Y5GaSe5 (space group No. 12), temperature: 300 by Boltzmann equation in r2SCAN => mean width of the phonons, as a share of their frequency, at 300 K by the Boltzmann equation in r2SCAN 0.67 %, share of the lattice thermal conductivity that is tunnelling between modes at 300 K by the Boltzmann equation in r2SCAN 2.45 %
Sr2MnO4 (space group No. 139), temperature: 300 by Boltzmann equation in r2SCAN => mean width of the phonons, as a share of their frequency, at 300 K by the Boltzmann equation in r2SCAN 1.85 %, share of the lattice thermal conductivity that is tunnelling between modes at 300 K by the Boltzmann equation in r2SCAN 2.43 %